First-principles data

NiRuBaAs2 (I-4m2) was studied in r2SCAN+rVV10, where its electronic DOS in a window of about ±0.2 eV centered on the Fermi energy equals 0.761 states/eV per atom.
Al2GaZnAg (I4mm) (in the unit cell of MgZnGaAl2) was studied in HSE, where its electronic DOS in a window of about ±0.2 eV centered on the Fermi energy equals 0.244 states/eV per atom.
IrPt2Fe (Pmmm) was studied in PBEsol+SOC (remark: not the ground state), where its electronic DOS in a window of about ±0.2 eV centered on the Fermi energy equals 1.238 states/eV per atom, its maximum atom-resolved spin moment equals 2.863 μB and its highest atom-resolved orbital moment mL in absolute value equals 0.046 μB.
NiPdSi2 (P4/mmm) (in the unit cell of PdNiGa2) was studied in vdW-DF-cx, where its electronic DOS in a window of about ±0.2 eV centered on the Fermi energy equals 0.411 states/eV per atom and its mean Fermi velocity ⟨vF⟩ equals 6.437 10⁵ m/s.
Within vdW-DF3-opt1, Zr3TeSe5 (P31m) (on the lattice of Ti3TeSe5) is found to have an electronic DOS in a window of about ±0.2 eV centered on the Fermi energy of 0.263 states/eV per atom.
Nb5Hf (Cmmm) was studied in LDA, where its electronic DOS in a window of about ±0.2 eV centered on the Fermi energy equals 1.522 states/eV per atom.
Within r²SCAN, Ta3NbRe2 (P4/mmm) is found to have an electronic DOS in a window of about ±0.2 eV centered on the Fermi energy of 0.403 states/eV per atom.
Within r²SCAN, IrRuLa4 (Cmmm) is found to have an electronic DOS in a window of about ±0.2 eV centered on the Fermi energy of 0.640 states/eV per atom, a direction-averaged Drude plasma frequency of 2.600 eV and an orientationally averaged ρλ figure of merit of 26.96 10⁻¹⁶ Ω m².
Within OFR2, MoTaS3Te (P3m1) ((0001)-plane biaxial strain: +2%) is found to have an electronic DOS in a window of about ±0.2 eV centered on the Fermi energy of 0.320 states/eV per atom, a spin polarisation of the electronic states near the Fermi level of -4.93 % and a maximum atom-resolved spin moment of 0.379 μB.
PbGeTe4 (I422) ((001)-plane biaxial strain: +1%) was studied in r2SCAN+SOC, where its electronic DOS in a window of about ±0.2 eV centered on the Fermi energy equals 0.127 states/eV per atom, its strain energy per atom equals 1.603 meV/atom and its mean in-plane normal stress in the tension-positive convention equals 0.828 GPa.
Within r²SCAN, TiCuZn (P4mm) is found to have an electronic DOS in a window of about ±0.2 eV centered on the Fermi energy of 0.892 states/eV per atom, a direction-averaged Drude plasma frequency of 5.519 eV, a Drude plasma frequency for light polarized in the basal plane of 5.885 eV, an intraband plasma energy for polarisation parallel to the c axis of 4.703 eV, an orientationally averaged ρλ figure of merit of 7.659 10⁻¹⁶ Ω m² and a ρλ figure of merit for basal-plane transport of 6.456 10⁻¹⁶ Ω m².
Within rVV10, AlZnPdRh (P4mm) (ε_[110] = -1.5%, uniaxial) (remark: doubtful: this method may have relaxed the cell to another structure than the given one) is found to have an electronic DOS in a window of about ±0.2 eV centered on the Fermi energy of 0.354 states/eV per atom, a mean Fermi velocity ⟨vF⟩ of 5.842 10⁵ m/s, a strain energy per atom of 1.138 meV/atom and a longitudinal stress in uniaxial tension (+) or compression (−) of -0.172 GPa.
Nb5Ti (Cmmm) (at p = 10 GPa) was studied in HSE03, where its electronic DOS in a window of about ±0.2 eV centered on the Fermi energy equals 1.177 states/eV per atom.
Hf3NbCN3 (P3m1) (on the lattice of Hf3ZrCN3) was studied in r²SCAN, where its electronic DOS in a window of about ±0.2 eV centered on the Fermi energy equals 0.227 states/eV per atom.
Within r²SCAN, L12 CrNi3 (Pm-3m) (-1% uniaxial strain along [001]) is found to have an electronic DOS in a window of about ±0.2 eV centered on the Fermi energy of 1.063 states/eV per atom, a mean Fermi velocity ⟨vF⟩ of 2.151 10⁵ m/s, a spin polarisation of the electronic states near the Fermi level of 79.86 %, a maximum atom-resolved spin moment of 2.659 μB, a strain energy per atom of 0.403 meV/atom and a longitudinal stress in uniaxial tension (+) or compression (−) of -1.387 GPa.
WTaSe3Te (P3m1) was studied in r2SCAN+D3(BJ)+SOC, where its electronic DOS in a window of about ±0.2 eV centered on the Fermi energy equals 0.421 states/eV per atom.
RuGe2Al6 (P-62m) was studied in r²SCAN, where its electronic DOS in a window of about ±0.2 eV centered on the Fermi energy equals 0.271 states/eV per atom.
Within HSE, Sn2Au2LaBa (P-3m1) (uniaxial strain ∥ [0001]: +1.5%, transverse dimensions constant) is found to have an electronic DOS in a window of about ±0.2 eV centered on the Fermi energy of 0.546 states/eV per atom.
Within HSE, InFe2B2 (Cmmm) (remark: not the ground state) is found to have an electronic DOS in a window of about ±0.2 eV centered on the Fermi energy of 0.152 states/eV per atom, a spin polarisation of the electronic states near the Fermi level of -9.18 % and a maximum atom-resolved spin moment of 2.053 μB.
Within r²SCAN, Cd8Al (I4/mmm) is found to have an electronic DOS in a window of about ±0.2 eV centered on the Fermi energy of 0.315 states/eV per atom.
Within r2SCAN+SOC, AlNbTi (P63/mmc) is found to have an electronic DOS in a window of about ±0.2 eV centered on the Fermi energy of 0.422 states/eV per atom.
Within HSE, ordered AlP0.5As0.5 (R-3m) (+2.4% equibiaxial strain in (0001), other strain components zero) is found to have an electronic DOS in a window of about ±0.2 eV centered on the Fermi energy of 0.262 states/eV per atom, a strain energy per atom of 14.21 meV/atom and a mean in-plane normal stress in the tension-positive convention of 5.200 GPa.
AlAg3 (Pm-3m) was studied in GGA-PBEsol, where its electronic DOS in a window of about ±0.2 eV centered on the Fermi energy equals 0.295 states/eV per atom, its mean Fermi velocity ⟨vF⟩ equals 11.68 10⁵ m/s, its direction-averaged Drude plasma frequency equals 8.395 eV and its orientationally averaged ρλ figure of merit equals 8.635 10⁻¹⁶ Ω m².
Within r2SCAN+SOC, Mg4Au (I4/mmm) is found to have an electronic DOS in a window of about ±0.2 eV centered on the Fermi energy of 0.327 states/eV per atom.